DFT results

Formula	Space group	Functional	Result
Y2RuB10	Pbam	r2SCAN	NN B–B separation 1.66 Å; Ru–B nearest-neighbor distance 2.20 Å; Y–B nearest-neighbor distance 2.90 Å
KMoO6I	P21/c	r2SCAN	Mo–O nearest-neighbor distance 1.71 Å; I–O nearest-neighbor distance 1.78 Å; K–O nearest-neighbor distance 2.77 Å
PdSbAs2	C2/m	r2SCAN	NN As–As separation 2.46 Å; Pd–As nearest-neighbor distance 2.51 Å; Pd–Sb nearest-neighbor distance 2.80 Å
N2H8MoF6	P-3m1	r2SCAN+U+rVV10	N–H nearest-neighbor distance 1.02 Å; Mo–F nearest-neighbor distance 1.96 Å
NpPbK2O6	Fm-3m	r2SCAN	Np–O nearest-neighbor distance 2.05 Å; Pb–O nearest-neighbor distance 2.17 Å; K–O nearest-neighbor distance 2.99 Å
Tl4AgNp3S8	R-3m	r2SCAN+rVV10	Np–S nearest-neighbor distance 2.72 Å; Ag–S nearest-neighbor distance 2.82 Å; Tl–S nearest-neighbor distance 3.15 Å
Co2MnLa	R-3m	r2SCAN	Mn–Co nearest-neighbor distance 2.47 Å; La–Co nearest-neighbor distance 2.74 Å
PdNi4La2Si3	P-4m2	r2SCAN	Ni–Si nearest-neighbor distance 2.34 Å; Ni–Pd nearest-neighbor distance 2.48 Å; La–Ni nearest-neighbor distance 3.08 Å
Ni3Al	P63/mmc	r2SCAN	NN Ni–Ni separation 2.47 Å; Ni–Al nearest-neighbor distance 2.49 Å
YRbSi2O6	C2/c	r2SCAN	Si–O nearest-neighbor distance 1.60 Å; Y–O nearest-neighbor distance 2.21 Å; Rb–O nearest-neighbor distance 2.80 Å
Al4Rh2Zr5	Pbam	r2SCAN	Zr–Rh nearest-neighbor distance 2.66 Å; Rh–Al nearest-neighbor distance 2.73 Å; Zr–Al nearest-neighbor distance 2.96 Å
MnNiPt3	Cmcm	r2SCAN	Mn–Pt nearest-neighbor distance 2.64 Å; Ni–Pt nearest-neighbor distance 2.64 Å